{"compound": "amorphous InGaZnO_x (In/Ga/Zn molar ratio 10/1/1)", "system": "In atom (with a share of the trapped electrons; neighbours O at 2.10, 2.20, 2.24 and 2.26 Å; nearest metal In at 2.75 Å; 2.78 Å from the defect) at an O vacancy holding one H (charge -1; as H on metal; the missing O was bonded to 4 In; nearest metals In at 2.0 Å, In at 2.4 Å, Zn at 2.6 Å, In at 2.8 Å and In at 2.8 Å)", "method": "HSE06 ΔSCF on r²SCAN geometries", "remark": "not checked against measurements; a learned potential made the glass; it may ionize in a larger cell; metals trap two of the electrons, and in HSE06 such forms are almost never as stable as charge +1; includes a lasting rearrangement of the glass; without the cell's charged background, about 0.2 eV higher per unit of positive charge", "ΔBE(In 3d) relative to the In mean in the defect-free film [eV]": -0.21}
{"compound": "In-Ga-O in the amorphous phase (In:Ga at. ratio 1:1)", "system": "In atom (with a share of the trapped electrons; neighbours O at 2.09, 2.11, 2.16 and 2.56 Å; nearest metal In at 2.79 Å; 4.7 Å from the defect) at interstitial H (charge -1; as a hydroxyl; nearest metals Ga at 2.6 Å, In at 2.7 Å, In at 2.9 Å, In at 2.9 Å and Ga at 2.9 Å)", "method": "HSE06 ΔSCF on r²SCAN geometries", "remark": "not checked against measurements; a learned potential made the glass; metals trap two of the electrons, and in HSE06 such forms are almost never as stable as charge +1; without the cell's charged background, about 0.2 eV higher per unit of positive charge", "ΔBE(In 3d) relative to the In mean in the defect-free film [eV]": -0.33}
{"compound": "In-Ga-O in the amorphous phase (In:Ga at. ratio 2:1)", "system": "In atom (with a share of the trapped electrons; neighbours O at 2.17, 2.21, 2.26, 2.32 and 2.36 Å; nearest metal In at 2.87 Å; 2.81 Å from the defect) at interstitial H (charge -1; as a hydroxyl; nearest metals Ga at 2.4 Å, In at 2.5 Å, In at 2.7 Å, In at 2.7 Å and In at 2.8 Å)", "method": "r²SCAN ΔSCF", "remark": "not checked against measurements; a learned potential made the glass; metals trap two of the electrons, and in HSE06 such forms are almost never as stable as charge +1; without the cell's charged background, about 0.2 eV higher per unit of positive charge", "ΔBE(In 3d) relative to the In mean in the defect-free film [eV]": -0.32}
{"compound": "amorphous In-Zn oxide (In:Zn = 5:1)", "system": "nearest metal to an H on metal at an O vacancy holding two H (charge +2)", "method": "HSE06 ΔSCF on r²SCAN geometries", "remark": "not checked against measurements; a learned potential made the glass; without the cell's charged background, about 0.2 eV higher per unit of positive charge; some sites include a lasting rearrangement of the glass", "In 3d BE shift vs. the defect-free film's In mean (average of 4 In sites) [eV]": 0.42, "minimum In 3d core-level shift (CLS) across 4 In sites, referenced to the mean In binding energy in the defect-free film [eV]": 0.15, "In 3d chemical shift with respect to the average In 3d binding energy in the defect-free film, highest of 4 sites where that atom is indium [eV]": 0.64}
{"compound": "amorphous form of In2O3", "system": "In atom (with a share of the trapped electrons; neighbours O at 2.14, 2.18, 2.19 and 2.24 Å; nearest metal In at 3.04 Å; 4.88 Å from the defect) at interstitial H (charge -1; as a hydroxyl; nearest metals In at 2.3 Å, In at 2.7 Å, In at 2.7 Å, In at 2.8 Å and In at 3.1 Å)", "method": "LAK ΔSCF on r²SCAN geometries", "remark": "not checked against measurements; a learned potential made the glass; it may ionize in a larger cell; metals trap two of the electrons, and in HSE06 such forms are almost never as stable as charge +1; includes a lasting rearrangement of the glass; without the cell's charged background, about 0.2 eV higher per unit of positive charge", "ΔBE(In 3d) relative to the In mean in the defect-free film [eV]": -0.41}
{"compound": "amorphous InGaZnO_x (In/Ga/Zn molar ratio 2/1/2)", "system": "In atom (neighbours O at 2.06, 2.06, 2.19 and 2.22 Å; H at 1.85 and 2.37 Å; nearest metal In at 3.12 Å; 1.85 Å from the defect) at an O vacancy holding two H (charge 0; as two H on metals; the missing O was bonded to 1 In, 1 Ga and 1 Zn; nearest metals Ga at 1.7 Å, Zn at 2.1 Å, In at 2.2 Å, Zn at 3.4 Å and Ga at 3.5 Å)", "method": "r²SCAN ΔSCF", "remark": "not checked against measurements; a learned potential made the glass", "ΔBE(In 3d) relative to the In mean in the defect-free film [eV]": -0.09}
{"compound": "amorphous InGaZnO_x (In/Ga/Zn molar ratio 2/1/3)", "system": "In atom (with a share of the trapped electrons; neighbours O at 2.07, 2.21, 2.27 and 2.46 Å; nearest metal Zn at 2.55 Å; 1.76 Å from the defect) at an O vacancy (charge 0; the missing O was bonded to 1 In and 2 Zn; nearest metals Zn at 1.2 Å, In at 1.8 Å, Zn at 2.5 Å, Zn at 3.3 Å and Zn at 3.3 Å)", "method": "LAK ΔSCF on r²SCAN geometries", "remark": "not checked against measurements; a learned potential made the glass", "ΔBE(In 3d) relative to the In mean in the defect-free film [eV]": -0.24}
{"compound": "amorphous InGaZnO_x (In/Ga/Zn molar ratio 4/1/1)", "system": "random atom, no defects", "method": "HSE06 ΔSCF on r²SCAN geometries", "remark": "not checked against measurements; a learned potential made the glass", "average In 3d binding energy shift of 14 sites with respect to the In average in the defect-free film [eV]": 0.06, "E_b(In 3d, lowest of 14 sites) − E_b(In 3d, defect-free film mean) [eV]": -0.50, "In 3d BE shift vs. the defect-free film's In mean (highest of 14 sites) [eV]": 0.64, "intersite spread in the chemical shift of the In 3d photoelectron binding energy (1σ, 14 sites) [eV]": 0.27, "site-averaged In 3d CLS in 5-fold oxygen coordination (5 sites, site BE minus mean In BE in the defect-free film) [eV]": 0.12, "site-averaged In 3d CLS in 6-fold oxygen coordination (7 sites, site BE minus mean In BE in the defect-free film) [eV]": -0.01}
{"compound": "In-Ga-O in the amorphous phase (In:Ga at. ratio 1:2)", "system": "In atom (with a share of the trapped electrons; neighbours O at 2.15, 2.21, 2.22 and 2.33 Å; nearest metal Ga at 2.58 Å; 1.54 Å from the defect) at an O vacancy with one H 3.6 Å away (charge -1; as H on metal; the missing O was bonded to 1 In and 2 Ga; the metals nearest to the vacant site are In at 1.5 Å, Ga at 1.7 Å, In at 2.5 Å, Ga at 3.0 Å and Ga at 3.3 Å)", "method": "LAK ΔSCF on r²SCAN geometries", "remark": "not checked against measurements; a learned potential made the glass; metals trap two of the electrons, and in HSE06 such forms are almost never as stable as charge +1; without the cell's charged background, about 0.2 eV higher per unit of positive charge", "ΔBE(In 3d) relative to the In mean in the defect-free film [eV]": -0.36}
{"compound": "amorphous InGaZnO_x (In/Ga/Zn molar ratio 3/2/1)", "system": "In atom (neighbours O at 2.07, 2.11, 2.20, 2.23 and 2.36 Å; H at 1.79 Å; nearest metal Ga at 2.92 Å; 1.79 Å from the defect) at interstitial H (charge -1; as H on metal; nearest metals In at 1.8 Å, Ga at 2.0 Å, Zn at 2.0 Å, Ga at 2.8 Å and Ga at 3.1 Å)", "method": "r²SCAN ΔSCF", "remark": "not checked against measurements; a learned potential made the glass; usually not the lowest form at this charge; without the cell's charged background, about 0.2 eV higher per unit of positive charge", "ΔBE(In 3d) relative to the In mean in the defect-free film [eV]": 0.04}
{"compound": "a-InGaZnO4 (cooling rate 3 K/ps)", "system": "In atom (neighbours O at 2.04, 2.05, 2.09, 2.17 and 2.24 Å; nearest metal Ga at 3.06 Å; 2.64 Å from the defect) at interstitial H (charge +1; as a hydroxyl; nearest metals Ga at 2.4 Å, Zn at 2.5 Å, In at 2.6 Å, In at 3.1 Å and Zn at 3.1 Å)", "method": "r²SCAN ΔSCF", "remark": "not checked against measurements; a learned potential made the glass; without the cell's charged background, about 0.2 eV higher per unit of positive charge", "ΔBE(In 3d) relative to the In mean in the defect-free film [eV]": 0.00}
{"compound": "amorphous In-Ga-Zn oxide (In:Ga:Zn = 5:1:3)", "system": "In atom (neighbours O at 2.18, 2.18, 2.19, 2.21, 2.28 and 2.36 Å; nearest metal In at 3.17 Å), defect-free, quenched sample 6", "method": "LAK ΔSCF on r²SCAN geometries", "remark": "not checked against measurements; a learned potential made the glass", "ΔBE(In 3d) relative to the In mean in the defect-free film [eV]": 0.11}
{"compound": "amorphous In-Zn oxide (In:Zn = 2:1)", "system": "In atom (neighbours O at 2.01, 2.10, 2.11 and 2.13 Å; nearest metal In at 3.19 Å; 2.47 Å from the defect) at an O vacancy (charge +2; the missing O was bonded to 4 In; nearest metals In at 2.3 Å, In at 2.4 Å, In at 2.5 Å, In at 2.8 Å and Zn at 3.4 Å)", "method": "LAK ΔSCF on r²SCAN geometries", "remark": "not checked against measurements; a learned potential made the glass; without the cell's charged background, about 0.2 eV higher per unit of positive charge", "ΔBE(In 3d) relative to the In mean in the defect-free film [eV]": 0.67}
{"compound": "amorphous InGaZnO_x (In/Ga/Zn molar ratio 1/4/1)", "system": "In atom (neighbours O at 2.01, 2.05, 2.09, 2.18 and 2.37 Å; nearest metal Ga at 3.20 Å; 2.63 Å from the defect) at interstitial H (charge +1; as a hydroxyl; nearest metals Ga at 2.4 Å, Zn at 2.5 Å, In at 2.6 Å, In at 2.8 Å and Zn at 3.4 Å)", "method": "r²SCAN ΔSCF", "remark": "not checked against measurements; a learned potential made the glass; without the cell's charged background, about 0.2 eV higher per unit of positive charge", "ΔBE(In 3d) relative to the In mean in the defect-free film [eV]": 0.13}
{"compound": "In-Zn-O in the amorphous phase (In:Zn at. ratio 1:3)", "system": "In atom (neighbours O at 2.09, 2.13, 2.20, 2.21, 2.28 and 2.47 Å; nearest metal Zn at 3.05 Å), undefected host, quenched structure no. 7", "method": "r²SCAN ΔSCF", "remark": "not checked against measurements; a learned potential made the glass", "ΔBE(In 3d) relative to the In mean in the defect-free film [eV]": 0.10}
{"compound": "zinc-blende indium(III) phosphide", "system": "beryllium-for-indium substitution, charge -1, atom: In with 4 P at 2.56 to 2.58 Å, 4.1 Å from the defect", "method": "PBEsol ΔSCF on r²SCAN geometries", "remark": "such values missed their lab check, which had only other elements; one k-point can split like atoms by about 0.3 eV", "In 3d core-level shift (CLS) referenced to the ideal bulk crystal [eV]": -0.26}
{"compound": "In-Zn-O in the amorphous phase (In:Zn at. ratio 1:1)", "system": "In atom (with a share of the trapped electrons; neighbours O at 2.14, 2.15 and 2.21 Å; nearest metal Zn at 2.75 Å; 3.14 Å from the defect) at interstitial H (charge -1; as a hydroxyl; nearest metals Zn at 2.5 Å, Zn at 2.7 Å, In at 2.8 Å, In at 2.8 Å and In at 3.0 Å)", "method": "r²SCAN ΔSCF", "remark": "not checked against measurements; a learned potential made the glass; it may ionize in a larger cell; metals trap two of the electrons, and in HSE06 such forms are almost never as stable as charge +1; without the cell's charged background, about 0.2 eV higher per unit of positive charge", "ΔBE(In 3d) relative to the In mean in the defect-free film [eV]": -0.12}
{"compound": "amorphous InGaZnO_x (In/Ga/Zn molar ratio 2/3/1)", "system": "In atom (neighbours O at 2.13, 2.14, 2.15, 2.19, 2.25 and 2.41 Å; nearest metal Ga at 3.15 Å; 2.79 Å from the defect) at interstitial H (charge +1; as a hydroxyl; nearest metals Ga at 2.5 Å, In at 2.6 Å, Zn at 2.7 Å, In at 2.8 Å and Ga at 2.8 Å)", "method": "r²SCAN ΔSCF", "remark": "not checked against measurements; a learned potential made the glass; without the cell's charged background, about 0.2 eV higher per unit of positive charge", "ΔBE(In 3d) relative to the In mean in the defect-free film [eV]": 0.17}
{"compound": "amorphous Al2O3/amorphous InGaZnO4 heterostructure", "system": "In atom (bonded to 5 O at 2.15 to 2.32 Å and 1 N at 2.27 Å; bonded to the added N; 1.1 Å into the amorphous InGaZnO4 from the interface) at an O vacancy with added N (charge +1; 0.1 Å into the amorphous InGaZnO4 from the interface) in a stack", "method": "PBEsol ΔSCF on HSE06 geometries", "remark": "atoms' shifts narrowly missed their lab check; one small model of the interface; includes a wider rearrangement of the stack", "E_B − ⟨E_B⟩ for In 3d (average taken inside the amorphous InGaZnO4 without the defect) [eV]": 0.05, "initial-state In 3d CLS vs. the mean line of the defect-free a-InGaZnO4 interior [eV]": 0.00, "final-state contribution to the In 3d core-level shift relative to the mean line inside defect-free amorphous InGaZnO4 [eV]": 0.05}
{"compound": "In-Ga-O in the amorphous phase (In:Ga at. ratio 3:1)", "system": "In atom (neighbours O at 2.05, 2.13, 2.21 and 2.33 Å; H at 1.79 Å; nearest metal In at 3.14 Å; 1.79 Å from the defect) at interstitial H (charge -1; as H on metal; nearest metals In at 1.8 Å, Ga at 2.1 Å, In at 2.7 Å, In at 2.9 Å and In at 3.3 Å)", "method": "HSE06 ΔSCF on r²SCAN geometries", "remark": "not checked against measurements; a learned potential made the glass; usually not the lowest form at this charge; without the cell's charged background, about 0.2 eV higher per unit of positive charge", "ΔBE(In 3d) relative to the In mean in the defect-free film [eV]": -0.23}
{"compound": "In-Zn-O in the amorphous phase (In:Zn at. ratio 1:2)", "system": "In atom (with a share of the trapped electrons; neighbours O at 2.07, 2.12, 2.21 and 2.25 Å; nearest metal Zn at 2.87 Å; 2.32 Å from the defect) at an O vacancy holding one H (charge -1; as H on metal; the missing O was bonded to 3 In and 1 Zn; nearest metals In at 2.2 Å, In at 2.2 Å, Zn at 2.3 Å, In at 2.3 Å and In at 3.1 Å)", "method": "LAK ΔSCF on r²SCAN geometries", "remark": "not checked against measurements; a learned potential made the glass; it may ionize in a larger cell; metals trap two of the electrons, and in HSE06 such forms are almost never as stable as charge +1; without the cell's charged background, about 0.2 eV higher per unit of positive charge", "ΔBE(In 3d) relative to the In mean in the defect-free film [eV]": -0.61}
{"compound": "amorphous InGaZnO_x (In/Ga/Zn molar ratio 1/3/2)", "system": "In atom (with a share of the trapped electrons; neighbours O at 2.15, 2.16 and 2.35 Å; nearest metal Ga at 2.74 Å; 1.79 Å from the defect) at an O vacancy (charge 0; the missing O was bonded to 1 In and 2 Ga; nearest metals Ga at 1.8 Å, In at 1.8 Å, Ga at 2.8 Å, Ga at 3.3 Å and Zn at 3.3 Å)", "method": "HSE06 ΔSCF on r²SCAN geometries", "remark": "not checked against measurements; a learned potential made the glass", "ΔBE(In 3d) relative to the In mean in the defect-free film [eV]": -0.30}
{"compound": "amorphous In-Ga-Zn oxide (In:Ga:Zn = 3:1:1)", "system": "In atom (neighbours O at 2.12, 2.17, 2.19, 2.21 and 2.40 Å; H at 1.91 Å; nearest metal In at 3.12 Å; 1.91 Å from the defect) at an O vacancy holding two H (charge 0; as two H on metals; the missing O was bonded to 3 In and 1 Zn; nearest metals In at 2.1 Å, In at 2.1 Å, Zn at 2.3 Å, In at 2.5 Å and Zn at 2.9 Å)", "method": "r²SCAN ΔSCF", "remark": "not checked against measurements; a learned potential made the glass", "ΔBE(In 3d) relative to the In mean in the defect-free film [eV]": 0.00}
{"compound": "amorphous InGaZnO_x (In/Ga/Zn molar ratio 1/2/1)", "system": "In atom (with a share of the trapped electrons; neighbours O at 2.11, 2.22 and 2.59 Å; nearest metal Zn at 2.64 Å; 3.1 Å from the defect) at interstitial H (charge -1; as a hydroxyl; nearest metals In at 2.6 Å, In at 2.6 Å, Ga at 2.7 Å, Ga at 2.8 Å and Ga at 3.0 Å)", "method": "HSE06 ΔSCF on r²SCAN geometries", "remark": "not checked against measurements; a learned potential made the glass; metals trap two of the electrons, and in HSE06 such forms are almost never as stable as charge +1; includes a lasting rearrangement of the glass; without the cell's charged background, about 0.2 eV higher per unit of positive charge", "ΔBE(In 3d) relative to the In mean in the defect-free film [eV]": 0.34}